Computed values

Within r2SCAN+rVV10, a C atom (in C2H6In; bonded to 3 H and In; C-In 2.13 Å) of reacted InMe3 (split into C2H6In (on F and O) and CH3 (on Zn)) on fluorinated wurtzite ZnO(101̄0) slab, 11.9 F per nm² (coverage 0.75 per nm²) (remark: the surface is metastable, as it has a lower form; other products may be lower) is found to have a C–H bond length of 1.09 Å and a height z (z = 0 at the top heavy atom of the adsorbate-free surface) of 1.7 Å.
Within r2SCAN+rVV10, a C atom (bonded to H, O and C, and to 2 W of the surface) of intact adsorbed butanal on pristine tungsten (110) substrate (coverage 0.88 per nm²) is found to have a C–H bond length of 1.15 Å, a C–O bond length of 1.44 Å, a C–C bond length of 1.51 Å, a shortest C–W bond length to the surface of 2.24 Å, a d_max(C–W_surf) of 2.36 Å and a height z (z = 0 at the top heavy atom of the adsorbate-free surface) of 1.7 Å.
Within r2SCAN+rVV10, a C atom (bonded to H, 2 C and Mo; one of 2 alike) of intact adsorbed Mo(C6H6)2 on Ru(0001), with a quarter layer of O in hcp hollows (2×2) (coverage 0.99 per nm²) (remark: partly dissociated, with a bond stretched by over 18%; at best metastable, as a reacted form is lower; a bond of the surface opens) is found to have a C–H bond length of 1.09 Å, a shortest C–C bond length of 1.42 Å, an upper end of the C–C bond-length range of 1.45 Å, a C–Mo bond length of 2.40 Å and a height z (z = 0 at the top heavy atom of the adsorbate-free surface) of 2.1 Å.
A C atom (bonded to H, N and C; one of 2 alike) of intact adsorbed pyridine on Cu₂O(111) (clean surface) (coverage 0.81 per nm²) was studied in r2SCAN+rVV10 (remark: another termination may be more stable; the surface is metastable, as it has a lower form; includes a rearrangement of the slab), where its C–H bond length equals 1.09 Å, its C–N bond length equals 1.35 Å, its C–C bond length equals 1.38 Å and its height z (z = 0 at the top heavy atom of the adsorbate-free surface) equals 2.1 Å.
Within r2SCAN+rVV10, a C atom (bonded to 3 H and C) of intact adsorbed BuSH on clean monoclinic ZrO₂(1̄11) slab (coverage 0.75 per nm²) (remark: at best metastable, as a reacted form is lower) is found to have a C–H bond length of 1.09 Å, a C–C bond length of 1.52 Å and a height z (z = 0 at the top heavy atom of the adsorbate-free surface) of 3.1 Å.
A C atom (bonded to H, 2 C and Y; one of 12 alike) of intact adsorbed Y(EtCp)3 on α-cristobalite SiO2(101) with 4.9 single silanols per nm² (coverage 0.61 per nm²) was studied in r2SCAN+rVV10, where its C–H bond length equals 1.08 Å, its shortest C–C bond length equals 1.41 Å, its upper end of the C–C bond-length range equals 1.42 Å, its C–Y bond length equals 2.68 Å and its height z (z = 0 at the top heavy atom of the adsorbate-free surface) equals 2.7 Å.
A C atom (bonded to 3 H and Si; one of 3 alike) of intact adsorbed SiMe3(NMe2) on bare amorphous Al2O3 (coverage 0.90 per nm²) was studied in r2SCAN+rVV10 (remark: one small patch, and a learned potential made the glass; at best metastable, as a reacted form is lower), where its C–H bond length equals 1.09 Å, its C–Si bond length equals 1.86 Å and its height z (z = 0 at the top heavy atom of the adsorbate-free surface) equals 2.5 Å.
A C atom (bonded to 3 H and C; one of 9 alike) of intact adsorbed Ta(NtBu)(NEt2)3 on bare NiSi(010), in the setting Pnma, whose b is the shortest axis (coverage 0.44 per nm²) was studied in r2SCAN+rVV10 (remark: the thin slab distorts; the surface is metastable, as it has a lower form), where its C–H bond length equals 1.09 Å, its C–C bond length equals 1.52 Å and its height z (z = 0 at the top heavy atom of the adsorbate-free surface) equals 4.9 Å.
Within r2SCAN+rVV10, a C atom (bonded to H, 2 C and Ru, and to Co of the surface) of intact adsorbed RuCp2 on pristine cobalt (0001) substrate (coverage 1.19 per nm²) (remark: partly dissociated, with a bond stretched by over 18%; at best metastable, as a reacted form is lower) is found to have a C–H bond length of 1.10 Å, a shortest C–C bond length of 1.49 Å, an upper end of the C–C bond-length range of 1.53 Å, a C–Ru bond length of 2.22 Å, an adsorbate–surface C–Co bond length of 2.21 Å and a height z (z = 0 at the top heavy atom of the adsorbate-free surface) of 2.4 Å.
Within r2SCAN+rVV10, a C atom (in C6H17HfN2O; bonded to 3 H and C; one of 2 alike) of the adsorbed product of the step O-Hf(NEtMe)3* + H2O → O-Hf(NEtMe)2(OH)* + HNEtMe (earlier: Hf(NEtMe)4 binds at O-H and loses NEtMe as HNEtMe) on hexagonal La₂O₃(0001) hydroxylated to 10.0 OH groups/nm² (coverage 0.83 per nm²) (remark: one of several forms of this termination; the surface is metastable, as it has a lower form; the product may have lower forms) is found to have a C–H bond length of 1.09 Å, a C–C bond length of 1.53 Å and a height z (z = 0 at the top heavy atom of the adsorbate-free surface) of 5.0 Å.
A C atom (in C4H9O; bonded to 3 H and C; one of 3 alike) of reacted Hf(OtBu)4 (split into C12H27HfO3 (on O) and C4H9O (on Mo)) on Mo(110) with half a monolayer of O adsorbed at three-fold hollows in a (2×1) pattern (coverage 0.55 per nm²) was studied in r2SCAN+rVV10 (remark: other products may be lower), where its C–H bond length equals 1.09 Å, its C–C bond length equals 1.51 Å and its height z (z = 0 at the top heavy atom of the adsorbate-free surface) equals 2.8 Å.
A C atom (in CH3; bonded to 3 H, and to Si of the surface; one of 2 alike) of reacted AlMe3 (split into CH3Al (on N) and 2 × CH3 (on Si)) on clean β-Si₃N₄(101̄0) surface (coverage 0.76 per nm²) was studied in r2SCAN+rVV10 (remark: other products may be lower), where its C–H bond length equals 1.09 Å, its adsorbate–surface C–Si bond length equals 1.84 Å and its height z (z = 0 at the top heavy atom of the adsorbate-free surface) equals 2.4 Å.
Within r2SCAN+rVV10, a C atom (in C6H16NSi; bonded to 3 H and C; one of 4 alike) of reacted SiH3(NiPr2) (split into C6H16ClNSi (with Cl from the slab, with no bond to the surface) and H (on Ge)) on chlorine-passivated Si₀.₅Ge₀.₅(100)-2×1 surface (one Cl on each dimer atom) (coverage 0.82 per nm²) (remark: one random arrangement of the alloy; other products may be lower) is found to have a C–H bond length of 1.09 Å, a C–C bond length of 1.53 Å and a height z (z = 0 at the top heavy atom of the adsorbate-free surface) of 2.9 Å.
Within r2SCAN+rVV10, a C atom (in CH4GaO; bonded to 3 H and Ga) of the adsorbed product of the step O-GaMe2* + H2O → O-GaMe(OH)* + CH4 (earlier: GaMe3 binds at O-H and loses Me as CH4) on OH-terminated β-Ga₂O₃(010) with 5.8 terminal and 5.8 bridging hydroxyls per nm² (coverage 0.73 per nm²) (remark: the product may have lower forms) is found to have a C–H bond length of 1.09 Å, a C–Ga bond length of 1.93 Å and a height z (z = 0 at the top heavy atom of the adsorbate-free surface) of 1.6 Å.
A C atom (in C4H10N; bonded to 3 H and C; one of 3 alike) of the adsorbed product of the step SiH2(NHtBu)2 → SiH2(NHtBu)* + NHtBu* on bare TiN(100) (coverage 0.86 per nm²) was studied in r2SCAN+rVV10 (remark: the program warned about the relaxation's electronic state; the product may have lower forms), where its C–H bond length equals 1.09 Å, its C–C bond length equals 1.54 Å and its height z (z = 0 at the top heavy atom of the adsorbate-free surface) equals 3.8 Å.
Within r2SCAN+rVV10, a C atom (bonded to 3 H and C; one of 3 alike) of intact adsorbed dicobalt hexacarbonyl tert-butylacetylene on clean monoclinic HfO₂(1̄11) slab (coverage 0.76 per nm²) (remark: at best metastable, as a reacted form is lower) is found to have a C–H bond length of 1.09 Å, a C–C bond length of 1.54 Å and a height z (z = 0 at the top heavy atom of the adsorbate-free surface) of 5.0 Å.